{"compound": "Na2SrO2", "space_group": "P-3m1, trigonal", "system": "neutral Sr vacancy (VSr), supercell size: 45 atoms", "method": "r2SCAN", "net spin moment of the cell [μB]": 2, "largest spin moment on one atom [μB]": 0.265}
{"compound": "TaWReS6", "space_group": "Cm, monoclinic", "method": "vdW-DF2", "hole mass (harmonic mean over directions) [m_e]": 0.868}